DFT results

compound	case	theory	remark	result
amorphous HfO2 with 6.7 OH/nm²	ZrCl4 adsorbed on a full inhibitor layer of butanethiol (bound by BuSH + OH* → C4H9S* + H2O; 3.3 per nm²), A = 1.19 nm² per cell	transition-state theory on HSE06-D3(BJ)//r2SCAN+rVV10	not checked against measurements; one patch of a glass that a learned potential made; with estimated vibrations	activation energy for molecular desorption from the Arrhenius equation at 250 °C 1.70 eV; log10 of the molecular desorption rate constant in s⁻¹ at 150 °C -1.2; log10 of the molecular desorption rate constant in s⁻¹ at 250 °C 2.7; log10 of the molecular desorption rate constant in s⁻¹ at 350 °C 5.3
hydroxylated monoclinic ZrO2(-111), with 4.5 bridging OH per nm²	MoO2Cl2 adsorbed on a full inhibitor layer of butanethiol (bound by BuSH + OH* → C4H9S* + H2O; 3.0 per nm²), 1.33 nm² cell	transition-state theory on HSE06-D3(BJ)//r2SCAN+rVV10	not checked against measurements; with estimated vibrations	activation energy for molecular desorption from the Arrhenius equation at 400 °C 2.26 eV; log10 of the molecular desorption rate constant in s⁻¹ at 250 °C -3.2; log10 of the molecular desorption rate constant in s⁻¹ at 400 °C 1.7; log10 of the molecular desorption rate constant in s⁻¹ at 550 °C 4.8
clean distorted cubic-phase TaN(100)	(ethylcyclopentadienyl)(pyrrolyl)ruthenium adsorbed, A = 1.54 nm² per cell	transition-state theory on optB88-vdW//r2SCAN+rVV10	not checked against measurements; a structure isn't fully relaxed; its electronic state is in doubt; the adsorbed molecule has a nearly broken bond; the ideal slab's distortion is peculiar to this cell	activation energy for molecular desorption from the Arrhenius equation at 250 °C 3.05 eV; log10 of the molecular desorption rate constant in s⁻¹ at 150 °C -18.3; log10 of the molecular desorption rate constant in s⁻¹ at 250 °C -11.3; log10 of the molecular desorption rate constant in s⁻¹ at 350 °C -6.6; log10 of the molecular desorption rate constant in s⁻¹ at 450 °C -3.2
bare Ru(0001)	tris(tert-butoxy)(hydroxy)silane adsorbed on a full inhibitor layer of aniline (bound by aniline → C6H6N* + ½ H2; 1.9 per nm²), less one molecule per cell,, 1.57 nm² cell	transition-state theory on r2SCAN+rVV10	not checked against measurements; with estimated vibrations	activation energy for molecular desorption from the Arrhenius equation at 250 °C 2.05 eV; log10 of the frequency factor for molecular desorption in s⁻¹ at 250 °C 19.2; log10 of the molecular desorption rate constant in s⁻¹ at 150 °C -5.2; log10 of the molecular desorption rate constant in s⁻¹ at 250 °C -0.5; log10 of the molecular desorption rate constant in s⁻¹ at 350 °C 2.6